compound	space group	system	theory	average outward breathing displacement of the defect's nearest neighbours [Å]	maximum atomic displacement in the host lattice [Å]
Ba3HfFe2O9	P-3m1	neutral Ba vacancy (site 2 of 2), 30-atom cell	r2SCAN	0.022	0.388